According to r²SCAN+rVV10, BaGdCuSe3 (Cmcm) (T = 600 K) has a 50% quantile of the κL-weighted phonon frequency distribution of 40 cm⁻¹ and a 90% quantile of the κL-weighted phonon frequency distribution of 107 cm⁻¹. At the r2SCAN level, SrZnPdF6 (P312) (T = 300 K) shows a 50% quantile of the κL-weighted phonon frequency distribution of 44 cm⁻¹ and a 90% quantile of the κL-weighted phonon frequency distribution of 115 cm⁻¹. At the r2SCAN level, Na2Tm2B2TeO10 (P21/c) (at 300 K) shows a 50% quantile of the κL-weighted phonon frequency distribution of 61 cm⁻¹ and a 90% quantile of the κL-weighted phonon frequency distribution of 129 cm⁻¹. According to r2SCAN, Y2Ge2O7 (yttrium pyrogermanate) (P43212) (T = 600 K) has a 50% quantile of the κL-weighted phonon frequency distribution of 61 cm⁻¹ and a 90% quantile of the κL-weighted phonon frequency distribution of 131 cm⁻¹. According to r2SCAN, YBi2O4Cl (P4/mmm) (T = 600 K) has a 50% quantile of the κL-weighted phonon frequency distribution of 66 cm⁻¹ and a 90% quantile of the κL-weighted phonon frequency distribution of 327 cm⁻¹. According to r2SCAN, PbAl2O4 (Ama2) (at 600 K) has a 50% quantile of the κL-weighted phonon frequency distribution of 187 cm⁻¹ and a 90% quantile of the κL-weighted phonon frequency distribution of 592 cm⁻¹. According to r²SCAN+U, Lu2NiMnO6 (P21/c) (T = 300 K) has a 50% quantile of the κL-weighted phonon frequency distribution of 56 cm⁻¹ and a 90% quantile of the κL-weighted phonon frequency distribution of 207 cm⁻¹. According to r2SCAN, delta-yttrium pyrosilicate (Pnma) (T = 600 K) has a 50% quantile of the κL-weighted phonon frequency distribution of 66 cm⁻¹ and a 90% quantile of the κL-weighted phonon frequency distribution of 165 cm⁻¹.